Computed values

CH₂CHCH₂/IrSi(011) (b < a < c setting, Si-terminated) with 15.3 Si/nm² preadsorbed (1.57 nm² cell) was studied in optB88-vdW//rev-vdW-DF2 (remark: the same calculation in rev-vdW-DF2 missed its lab check on clean surfaces; the surface itself rearranges; an adsorbed state may be short-lived; the layer is metastable), where its formation energy (against CH4(g) and H2(g)) equals 1.72 eV and its change in adsorption energy from the clean surface (positive if weaker) equals -0.22 eV.
Within PBEsol ΔSCF on r²SCAN geometries, F_O–Ag_Zn in wurtzite OZn (charge 0, atom: F with 3 Zn at 2.07 to 2.09 Å and 1 Ag at 2.55 Å, part of the defect) (remark: such values missed their lab check, which had only other elements) is found to have a core-level F 1s binding-energy shift (relative to F on O's site at charge +1) of -0.61 eV.
Ta on Ge's site in diamond-cubic Ge in Fd-3m (charge +1, Ta relaxed off the site, like an interstitial beside a vacancy, no free-carrier scattering) was studied in HSE06 (partly with r²SCAN force constants) + T-matrix and Boltzmann transport (remark: the same calculation in r2SCAN missed its lab check on dopants that give free carriers; rough, as it's largely extrapolated to long waves; from a small supercell, whose images affect the defect strongly), where its lattice thermal conductivity at 300 K (1e21 defects/cm³) equals 11.4 W/(m K).
Within HSE06 ΔSCF, an Al atom (bonded to 5 O at 1.75 to 1.98 Å; 2.5 Å from the defect's centre; 2.0 Å into the amorphous Al2O3 from the interface) at an O vacancy with added 2 H (charge +2; 1.0 Å into the amorphous Al2O3 from the interface) in a stack of Al₂O₃-on-silicon system with (001) substrate orientation (remark: atoms' shifts narrowly missed their lab check; one small model of the interface; includes a wider rearrangement of the stack; the passivant doesn't stay bonded at the defect; the frozen core made Al's shifts 12% off in test molecules) is found to have a core-level Al 2p binding-energy shift (relative to the mean line inside the amorphous Al2O3 without the defect) of 0.19 eV.
Within r²SCAN+rVV10, Zr(NMe2)4 adsorbed on bare α-quartz SiO2(0001), closed by siloxane bridges (coverage 0.70 per nm², intact) (remark: not checked against measurements) is found to have an adsorption energy (negative if bound) of -0.63 eV.
Within LAK on r²SCAN geometries, an O atom (bonded to 1 Ga and 3 Zn; 3.52 Å from the defect) at an O vacancy (charge +2; the missing O was bonded to 1 Ga and 2 Zn; nearest metals Zn at 1.8 Å, Ga at 1.9 Å, Zn at 2.2 Å, Ga at 3.1 Å and Zn at 3.4 Å) in amorphous Ga-Zn oxide (Ga:Zn = 1:2) (remark: such values missed their lab check; a learned potential made the glass; includes a lasting rearrangement of the glass) is found to have a quadrupole coupling C_Q of ¹⁷O of 3.33 MHz.
An O atom (bonded to 2 In and 1 Ga; 3.34 Å from the defect) at an O vacancy (charge +2; the missing O was bonded to 2 In and 1 Zn; nearest metals In at 2.4 Å, Zn at 2.5 Å, In at 2.6 Å, In at 3.3 Å and In at 3.6 Å) in a-InGaZnO (In:Ga:Zn = 10:1:1) was studied in r2SCAN (remark: not checked against measurements; a learned potential made the glass; the structure isn't a minimum in HSE06; includes a lasting rearrangement of the glass; without the cell's charged background, about 0.2 eV higher per unit of positive charge; with the core hole its sign may differ), where its initial-state O 1s binding-energy shift (relative to its element's mean in the defect-free film) equals -0.01 eV and its initial-state O 1s binding-energy shift (relative to the same atom without the defect) equals 0.35 eV.
a Pca2_1 ZrO₂ (111) slab in vacuum (6 cation layers) (polar axis c, 1×2 cell, with 2 × (OH⁻ added on the positive face and H⁺ added on the negative face), doped with 1 Si for Zr per 92 Å² cell, dopants in the middle layers) was studied in r²SCAN on r²SCAN+rVV10 geometries (remark: not checked against measurements), where its solution energy (taking up α-cristobalite and giving off monoclinic ZrO2) equals 2.226 eV per Si.
The removal of one surface atom as NH3(g) on initially adsorbate-free β-Si₃N₄(0001) surface in a rearranged configuration, carrying adsorbed H at 4.0/nm² (1.50 nm² cell) was studied in rev-vdW-DF2//r²SCAN+rVV10 (remark: not checked against measurements; an upper bound), where its removal energy (at the easiest site found, with any ligands taken from the surface) equals 6.21 eV.
Ca migration by the vacancy mechanism in Ni2Si in Pnma (on Ni's site, paired with a vacancy of Ni, axes b < a < c) was studied in r2SCAN, where its Bader charge of Ca (at the transition state) equals 1.20 e, its magnetic moment of Ca (at the transition state) equals 0 μB, its relaxation volume (at the transition state) equals 17.1 Å³, its shortest Ca-Si distance (at the transition state) equals 2.59 Å and its shortest Ca-Ni distance (at the transition state) equals 2.62 Å.
Within r²SCAN+rVV10, an N atom (in C12H31MoN4; bonded to C and Mo; one of 2 alike) of reacted Mo(NtBu)2(NMe2)2 (turned into C12H31MoN4 (with H from the slab, on O)) on Si(100)-(2×1), with one OH and one H on each dimer, and every OH on the same side of the row (coverage 0.42 per nm²) (remark: the surface is metastable, as it has a lower form; other products may be lower) is found to have a bond length N-C of 1.44 Å, a bond length N-Mo of 1.75 Å and a height above the adsorbate-free surface's top heavy atom of 3.3 Å.
Ti-site Mg at the (113) twin boundary in the C54 phase of TiSi₂ (substituting on the most open Ti site, one solute atom per 0.72 nm², with a the shortest axis and c the longest) was studied in r2SCAN (remark: not checked against measurements), where its segregation energy from a substitutional site in bulk TiSi2 (negative if bound) equals -0.95 eV.
the polar orthorhombic Pca21 phase of ZrO₂ with sulfur on 1.56% of the anion sites (stress-free, Zr32O63S cell) was studied in r2SCAN (remark: not checked against measurements), where its lattice constant a equals 5.303 Å, its lattice constant b equals 5.090 Å and its lattice constant c equals 5.106 Å.
Within PW6B95-D3(BJ)//ωB97X-D3(BJ), the product complex of the gas-phase ligand exchange ReF6 + TiCl4 → ReClF5 + TiCl3F (doublet) (remark: not checked against measurements; strong spin-orbit coupling is left out) is found to have an enthalpy at 298 K relative to the separated reactants of -31.2 kJ/mol.
A C atom (bonded to 2 H and 2 C) of intact adsorbed EtCOOH on clean Co(0001) surface (coverage 1.19 per nm²) was studied in r²SCAN on r²SCAN+rVV10 geometries (remark: the hole is probably overscreened in this small cell; a charge-transfer final state, so the main line may lie higher), where its Bader charge of C (with the core hole, counting its charge) equals -1.06 e and its adsorbate's gain of Bader electrons with the core hole (which overstates the charge transfer) equals 0.61.
Y_Al–Cl_O in alpha-Al₂O₃ (charge +2, spin 1/2, about C1 symmetry) was studied in HSE06, where its net spin on all the Al atoms equals -0.02 electrons, its net spin on all the Cl atoms equals 0.00 electrons, its net spin on all the O atoms equals 1.01 electrons and its net spin on all the Y atoms equals 0.01 electrons.
Within HSE06 on r²SCAN+rVV10 geometries, 2H-MoTe₂:Ta (P63/mmc, 12.5% Mo-site substitution, [Ta] = 1.6×10²¹ cm⁻³) (bulk layered crystal, periodic array of neutral dopants, at the undoped r2SCAN+rVV10 lattice, no spin-orbit coupling) (remark: not checked against measurements; the band is ill-defined at some k-points) is found to have a share of the band on Ta (at the Fermi surface) of 11 %.
Within optB86b-vdW on r²SCAN geometries, vacancy-assisted Hf migration in CZr in Fm-3m, #225 (on Zr's site, paired with a vacancy of Zr) (remark: not checked against measurements; a lower resting form isn't counted) is found to have a solute-vacancy binding energy (positive if they attract) of 0.02 eV.
Within RPBE//rev-vdW-DF2, the reaction Al(C2H5)(EtCp)* → Al(EtCp)* + C2H5* on Al-terminated NiAl(100) (remark: an adsorbate's ring lies on the surface, and has nearly left its metal; the saddle is mainly another motion than the bond's breaking) is found to have an activation barrier from the adsorbed reactant of 0.85 eV.
An In atom (with a share of the trapped electrons; neighbours O at 2.09, 2.17, 2.18 and 2.25 Å; nearest metal In at 3.02 Å; 2.69 Å from the defect) at interstitial H (charge -1; as a hydroxyl; nearest metals Ga at 2.3 Å, In at 2.6 Å, In at 2.7 Å, Ga at 2.7 Å and Ga at 2.7 Å) in amorphous In-Ga mixed oxide with a molar In-to-Ga ratio of 1:1 was studied in r2SCAN (remark: such values missed their lab check, which had only other elements; a learned potential made the glass; metals trap two of the electrons, and in HSE06 such forms are almost never as stable as charge +1; includes a lasting rearrangement of the glass), where its quadrupole coupling C_Q of ¹¹⁵In equals -173 MHz and its field-gradient asymmetry η equals 0.19.
Within HSE06 at r²SCAN's lattice, B on Ga's site next to interstitial H in zinc-blende GaAs in F-43m (charge +1, Cs symmetry) (remark: the structure may be metastable in r2SCAN) is found to have a bond length H-As (at the defect, 64-site cell, one k-point) of 1.535 Å and a mean distance from B to 4 As neighbours (for the defect's B, 64-site cell, one k-point) of 2.149 Å.
solid Ga(CNtBu)(tBu)3 (molecular crystal, space group P21/c, 8 formula units per primitive cell) was studied in r²SCAN+rVV10//rev-vdW-DF2 (remark: the same calculation in rev-vdW-DF2 missed its lab check on differences between like compounds), where its static sublimation energy (no vibrations) equals 117.6 kJ/mol and its sublimation enthalpy at 298 K (estimated as the static energy minus 2RT) equals 112.6 kJ/mol.
The reaction N2H4 → NHNH2* + H* (dissociative adsorption) on Au(111) clean surface (1.16 nm² cell) was studied in r²SCAN+rVV10, where its zero-point correction to the activation barrier (from the adsorbed state) equals -0.27 eV, its zero-point correction to the transition-state energy (relative to the separated reactants) equals -0.21 eV, its zero-point correction to the adsorption energy before reaction equals 0.06 eV and its zero-point correction to the reaction energy (from the separated reactants to the product) equals -0.13 eV.
Pca2₁ Hf₀.₅Zr₀.₅O₂ with 6.25% Li on cation sites, compensated by vacancies on 4.69% of O sites (stress-free, one quasi-random Hf15Zr15Li2O61 cell, single domain, axis 1 the long one and 3 along the polarization as counted from fluorite) was studied in r²SCAN+rVV10 (remark: not checked against measurements; the polar phase is strongly distorted), where its elastic constant C44 equals 64 GPa, its elastic constant C55 equals 60 GPa and its elastic constant C66 equals 78 GPa.
Na_Al in ordered Ga₀.₂₅Al₀.₇₅P in P-43m, #215 (an ordered alloy) was studied in DD-RSH-CAM, where its distance from the Na atom to its nearest neighbour, Al (charge +3) equals 2.59 Å, its displacement of the Na atom from the lattice site (charge +3) equals 2.13 Å, its distance from the Na atom to its nearest neighbour, P (charge +1) equals 2.68 Å, its displacement of the Na atom from the lattice site (charge +1) equals 0.16 Å, its distance from the Na atom to its nearest neighbour, P (charge 0) equals 2.62 Å and its displacement of the Na atom from the lattice site (charge 0) equals 0.25 Å.
Within optB88-vdW//rev-vdW-DF2, fluorine-assisted abstraction SiH₄* + F* → SiH₃* + HF* on Ru(0001) precovered with 11.8 F per nm² (1.02 nm² cell) (remark: the same calculation in rev-vdW-DF2 missed its lab check on clean surfaces' barriers; an adsorbed state may be short-lived; the barrier may be too high, as the path starts above the reactants' lowest state; only an estimate, as no saddle converged) is found to have a reverse activation barrier from the separately adsorbed products of 2.66 eV.
An O atom (neighbours Ga at 1.87 Å (which has 5 O), Ga at 1.93 Å (5 O), Ga at 1.95 Å (5 O)) in amorphous Ga-Zn mixed oxide with a molar Ga-to-Zn ratio of 5:1 (defect-free, quenched sample 3, 1 eV broadening, energy scale calibrated to ZnO's measured peak) was studied in r²SCAN with half a core hole (remark: not checked against measurements; a learned potential made the glass), where its peak cross-section of the O K-edge absorption (1st of 5 peaks) equals 1.11 Mb, its peak cross-section of the O K-edge absorption (2nd of 5 peaks) equals 0.81 Mb, its peak cross-section of the O K-edge absorption (3rd of 5 peaks) equals 0.80 Mb, its peak cross-section of the O K-edge absorption (4th of 5 peaks) equals 0.78 Mb and its peak cross-section of the O K-edge absorption (5th of 5 peaks) equals 0.50 Mb.
Within r²SCAN ΔSCF on r²SCAN+rVV10 geometries, an N atom (in C3H9NOZr; bonded to 2 C and Zr) of the adsorbed product of the step (O)2Zr(NEtMe)2* + H2O → (O)2Zr(NEtMe)(OH)* + HNEtMe (earlier: Zr(NEtMe)4 binds at O-H and loses NEtMe as HNEtMe, then the grafted group loses NEtMe as HNEtMe to another O-H) on hydroxylated monoclinic ZrO2(-111), with 4.5 bridging OH per nm² (coverage 0.75 per nm²) (remark: not checked against measurements; the product may have lower forms) is found to have a core-level N 1s binding-energy shift (relative to N bonded to 2 C and Zr in gaseous Zr(NEtMe)4) of -0.45 eV, an initial-state part of the N 1s shift (relative to N bonded to 2 C and Zr in gaseous Zr(NEtMe)4) of 0.31 eV and a final-state (screening) part of the N 1s shift (relative to N bonded to 2 C and Zr in gaseous Zr(NEtMe)4) of -0.76 eV.
isolated Re atom on free-standing monolayer h-BN with a 55-77 Stone-Wales defect (where it lands from below) was studied in r²SCAN+rVV10, where its Bader charge of Re equals 0.10 e, its Hirshfeld moment of Re equals 0.84 μB, its net spin moment equals 1 μB, its shortest Re-N distance equals 1.99 Å and its shortest Re-B distance equals 1.99 Å.
the reaction Mo(CH2CHCH2)Cp(CO)2* → Mo(CH2CHCH2)(CO)2* + (Cp)* on Mo(110) precovered with 9.1 NH per nm² (1.75 nm² cell) was studied in harmonic transition-state theory on optB88-vdW//rev-vdW-DF2 (remark: the same calculation in rev-vdW-DF2 missed its lab check on clean surfaces' barriers; the layer has a lower arrangement that the search missed; the layer rearranges into a higher form than its reference, and a lower one may exist; a lower path may have been missed; may be too fast, as any rise to the separated fragments isn't counted; DFT didn't follow the whole path), where its log10 of the forward rate constant in s⁻¹ (200 °C) equals -14.7, its log10 of the forward rate constant in s⁻¹ (300 °C) equals -9.7, its log10 of the forward rate constant in s⁻¹ (400 °C) equals -6.1 and its log10 of the reaction probability per collision from the gas (300 °C, if the layer doesn't block it) equals -6.8.
A Ga atom (bonded to 5 O; 2.69 Å from the defect) at an O vacancy (charge +2; the missing O was bonded to 2 Ga; nearest metals Ga at 2.2 Å, Ga at 2.7 Å, Ga at 2.9 Å, In at 3.4 Å and In at 3.5 Å) in amorphous In-Ga oxide (In:Ga = 1:2) was studied in r2SCAN (remark: not checked against measurements; a learned potential made the glass; without the cell's charged background, about 0.2 eV higher per unit of positive charge; with the core hole its sign may differ), where its initial-state Ga 1s binding-energy shift (relative to its element's mean in the defect-free film) equals 0.07 eV and its initial-state Ga 1s binding-energy shift (relative to the same atom without the defect) equals 0.16 eV.
Within PBEsol on HSE06 geometries, Pd_Si in zinc-blende Si₀.₅Ge₀.₅ in F-43m, #216 (an ordered alloy, charge -1, spin 1/2, about C1 symmetry, nucleus: Ge with 4 Si at 2.40 Å, 5.96 Å from the atom with the most spin) (remark: not the lowest state that a search found; the ground state is unsure; sensitive to the k-mesh; the isotropic part lacks core polarization) is found to have an isotropic ⁷³Ge hyperfine coupling a of -18.5 MHz and an axial ⁷³Ge hyperfine coupling b (A∥ = a + 2b) of -0.81 MHz.